Calculated properties

When an ordered monolayer of the silanetriol C12H28O3Si (O-H* + R-Si(OH)3 → O-Si(OH)2R* + H2O, R = dodecyl) on (0001) plane of low quartz (α-SiO₂) with a silanol number of 9.7 OH/nm² (all geminal) (4.87 molecules per nm², 1 per cell) is calculated with rev-vdW-DF2 (remark: the silanes aren't cross-linked; includes a rearrangement of the surface), the number of gauche torsions along the tails, Ng is 0 per cell, the average number of bonds between adsorbate and surface, Nb is 1 per molecule and the adsorbate silicon to surface oxygen bond length is 1.63 angstrom.
We ran r2SCAN on r2SCAN+rVV10 geometries on a C atom (in C5HF6O2; bonded to H and 2 C) of reacted hexafluoroacetylacetone (enol) (split into C5HF6O2 (on Ga) and H (on O)) on amorphous InGaZnO₄ with a surface OH density of 6.9 nm⁻² (coverage 0.86 per nm²) (remark: one small patch, and a learned potential made the glass; the surface is metastable, as it has a lower form; other products may be lower; less sure, as electrons probably drifted into a level that the hole pulls down) and found that its Bader charge of C with the core hole (hole charge included) is -1.22 e and its increase in the adsorbate's Bader electron population with the core hole (an overestimate of the charge transfer) is 0.17.